First-principles data

Experimentally, Sn (β, I41/amd) has a work function of 4.5 eV (outgassed surface, photoelectric threshold).
Q: What does vdW-DF2 give for hcp tin (11-20) in No. 194 (6.7 Å thick layer)?
A: The workfunction is 4.30 eV.

Task: estimate the r2SCAN meta-GGA result for tetragonal Ag9Cu (110) in No. 123 (8.1 Å thick layer).
Answer: workfunction 4.22 eV

Q: What does r2SCAN meta-GGA give for the (100) surface of Nb3W4Mo4 in C2/m (14.3 Å film)?
A: The workfunction is 4.32 eV.

Q: What does HSE06 hybrid DFT give for the (100) surface of IrAu2Zn5 in I4/mmm (8.0 Å film) (remark: doubtful: the cells may differ in a second way, such as a distortion that only some of them made, so their differences needn't come from the stated change)?
A: The workfunction is 4.08 eV.

Q: What does GGA-PBEsol give for rhombohedral Pd2NiAu (10-10) in No. 166 (6.4 Å thick layer)?
A: The workfunction is 5.14 eV.

Q: What does HSE06 hybrid DFT give for the (110) surface of MgIrRhAl in F-43m (10.7 Å film)?
A: The workfunction is 4.46 eV.

Q: What does N12 give for a (010) slab of Co2Ni3As2 (thickness ≈ 11 Å, indices referred to the ordered cell)?
A: The workfunction is 3.99 eV.

Task: estimate the rev-vdW-DF2 result for the (100) surface of Rh3GeBi2 in Cmc21 (11.6 Å film).
Answer: workfunction 4.37 eV